Computed values

B3LYP-D4/C-PCM with no outer waters predicts that aqueous-phase [Hf(H₃SiO₄)(OH)₂(H₂O)₃]+ (distorted octahedral, singlet, ligand bound by 1 O, protonated at O ×3; ligand, in any protonation state: silicate) has a bond length from Hf to the ligand's O of 2.017 Å, a bond length from Hf to hydroxide of 1.983 Å, a shortest bond length from Hf to water of 2.268 Å and a longest bond length from Hf to water of 2.299 Å. harmonic transition-state theory on optB88-vdW//rev-vdW-DF2 predicts that the decomposition of surface-bound RhCl₃ to surface-bound RhCl₂ and Cl on Si-terminated MnP-type RhSi(011) (b < a < c) bearing a H precoverage of 15.2 per nm² (surface cell area 1.58 nm²) (remark: the same calculation in rev-vdW-DF2 missed its lab check on clean surfaces' barriers; the saddle has no imaginary mode on a rigid slab; may be too fast, as any rise to the separated fragments isn't counted) has a log10 of the reaction probability per collision from the gas (300 °C, if the layer doesn't block it) of 0.0. PBEsol on HSE06 geometries predicts that a defect pair of H at an interstitial site and a Ge-for-Al substitution in wurtzite aluminum nitride [No. 186] (charge +1, spin 1/2, about Cs symmetry, nucleus: Al with 4 N at 1.88 to 1.90 Å, 3.96 Å from the atom with the most spin) (remark: this charge is never the stable one; the isotropic part lacks core polarization) has an isotropic ²⁷Al hyperfine coupling a of 32.2 MHz and an axial ²⁷Al hyperfine coupling b (A∥ = a + 2b) of 2.93 MHz. r2SCAN+rVV10 gives initially bare ZrN(100), after replacing 4.8 N per nm² by 3 Cl each (0.84 nm² cell) (remark: a rebuilt layer, which a real surface needn't reach) a number of broken back bonds in the cell of 2. r2SCAN+rVV10 predicts that an isolated slab with 6 metal-atom layers built from bulk P21/c ZrO₂ in the (010) orientation (H₂O uptake: 2 per 27 Å² per face) (remark: not checked against measurements; sensitive to the arrangement of H) has a magnitude of the difference between its faces' vacuum levels of 0.00 eV and a change in ionisation energy from the bare film (from the bulk band edge, mean of both faces) of -2.01 eV. RPBE on r2SCAN geometries gives a Ge-for-Nb substitution in niobium disilicide [No. 180] (remark: not checked against measurements) a solution energy (against bulk Ge and bulk Nb) of 4.74 eV. r2SCAN+rVV10 on r2SCAN geometries gives an added Li atom in a-HfAl₂O₅ (Fermi energy at midgap) (remark: not checked against measurements; a learned potential made the glass) a most stable charge state of 1 e. ωB97X-D3(BJ) predicts that the saddle point for the gas-phase SiBr₂F₂ + HF → SiBrF₃ + HBr protonolysis reaction (singlet PES) has a magnitude of the imaginary frequency of 300 cm-1 and a total Hirshfeld charge on the first reactant's atoms of -0.11 e. r2SCAN+rVV10 predicts that the band of the skeletal bend at N bonded to two C and two Ru (mixed with the antisymmetric Ru-N stretch of N bonded to two C and two Ru; skeletal bend at Ru bonded to N and 9 Ru; the 2nd highest in wavenumber of 3 such; one mode per cell) at the reacting site before the step NMe2* + H* → HNMe2 (earlier: HNMe2 dissociates at a bond to H) on bare ruthenium (0001) substrate (cell area 1.0 nm²) (remark: not checked against measurements) has an infrared intensity (per cell, field normal to the surface) of 0.0 km/mol. HISS predicts that As on Ga's site in zinc-blende GaP [F-43m] (net spin 1 μB at charge +1 and 0 μB at charge 0) (remark: such values missed their lab check) has a vertical emission energy if radiative (electron capture at charge +1) of 0.90 eV, a vertical photoionization energy (electron release from charge 0) of 1.29 eV, a vertical emission energy if radiative (hole capture at charge 0) of 1.25 eV and a vertical photoionization energy (hole release from charge +1) of 1.64 eV. GGA-PBEsol predicts that the band of the Si-O stretch of OH bonded to Si and Zr (one mode per cell) at the reacting site before the step Zr-O-H* + Hf(NMe2)4 → Zr-O-Hf(NMe2)3* + HNMe2 (earlier: ZrCl4 binds at O-H and loses Cl as HCl, then H2O replaces the grafted group's Cl with OH, releasing HCl (three times)) on α-cristobalite SiO2(101) with 4.9 single silanols per nm² (1.6 nm² cell) (remark: not checked against measurements) has an infrared intensity (per cell, field normal to the surface) of 20 km/mol. HSE gives Si on Ga's site with added H near the interface of Al2SiO5 on GaN(0001) (interface 1 (Al₂SiO₅ on Ga-polar GaN(0001)), 3.5 Å into the GaN) (remark: one site in one model; not checked against measurements) a binding energy (positive if bound) relative to interstitial H 5.1 Å into the GaN (Fermi level at the CBM of GaN) of 0.55 eV.